Simulation summary

trigonal HfZrTiN3 in #156
functional: SCAN
remark: doubtful: it includes the strain energy of another functional's geometry
formation energy: -1.96 eV per atom

rhombohedral Hg4P in #166
functional: PET-OMat-S (machine-learned potential)
remark: doubtful: it relaxed to a cell whose proportions differ from the given one's by over 8%
formation energy: 0.35 eV per atom

tetragonal CsKHCl in #99
functional: SevenNet-l3i5 (machine-learned potential)
formation energy: -1.05 eV per atom

beta-lithium metagallate
functional: GGA-PBE
formation energy: -2.02 eV per atom

hexagonal PbBeSSe in #187
functional: rev-vdW-DF2
formation energy: -0.48 eV per atom

CaTiO2S in P4/mmm
functional: GGA-PBE
formation energy: -2.47 eV per atom

cubic CsSrWNbO6 in #216
functional: TPSS
remark: doubtful: it includes the strain energy of another functional's geometry
formation energy: -2.34 eV per atom

orthorhombic Y3Mn8B6 in #69
functional: GGA-PBE
formation energy: -0.33 eV per atom

orthorhombic Au2PbPSb in #38
functional: GGA-PBE
formation energy: 0.01 eV per atom

trigonal In6Sb5N in #157
functional: r²SCAN
formation energy: -0.13 eV per atom

trigonal HfSi3C2Ge2 in #156
functional: GGA-PBE
remark: doubtful: it includes the strain energy of another functional's geometry
formation energy: 0.07 eV per atom

InGa3AlAs5 in Imm2
functional: SevenNet-0 (machine-learned potential)
formation energy: -0.35 eV per atom

ordered W0.5Mo0.5Se2, nanosheet
functional: GGA-PBEsol
formation energy: -0.65 eV per atom

hexagonal LiAgSn in #194
functional: GGA-PBE
formation energy: -0.24 eV per atom

1T-HfSe2 in P-3m1
functional: MACE-MPA-0 (machine-learned potential)
remark: doubtful: it includes the strain energy of another functional's geometry
formation energy: -1.33 eV per atom

titanium(IV) oxide (anatase)
functional: revPBE
remark: doubtful: it includes the strain energy of another functional's geometry
formation energy: -2.87 eV per atom
experimental value: formation enthalpy = -938.7 kJ/mol (anatase, 298 K)

trigonal NbW2ReS8 in #156
functional: DFT-LDA
remark: doubtful: it includes the strain energy of another functional's geometry
formation energy: -0.94 eV per atom

rhombohedral ScZnInO4 in #160
functional: MACE-MPA-0+D3(BJ) (machine-learned potential)
formation energy: -2.38 eV per atom

trigonal Sn2GeSeTe2 in #156
functional: GGA-PBEsol
formation energy: -0.26 eV per atom

hexagonal AuAgSn2 in #187
functional: GGA-PBE
formation energy: -0.09 eV per atom

trigonal Cd5HgSe6 in #164
functional: GGA-PBEsol
formation energy: -0.40 eV per atom

Cr2PtO5 in Cmcm
functional: PBE+U
formation energy: -1.71 eV per atom

monoclinic ordered W0.375Mo0.625N in #6
functional: DFT-LDA
formation energy: -0.73 eV per atom

monoclinic Cr2V4O11 in #12
functional: PBE+U
formation energy: -2.22 eV per atom